Calculated properties

formula  theory  remark  surface reaction energy ΔE, each adsorbate in its own cell [eV]
splitting of chemisorbed SiHBr2 into adsorbed SiHBr and a bromine adatom on Si-terminated NbSi2(10-12)  r²SCAN+rVV10//rev-vdW-DF2  not checked against measurements  -0.91